First-principles data

We ran r2SCAN on B2 IrAl (Pm-3m) and found that its room-temperature resistivity is 3 μΩ cm.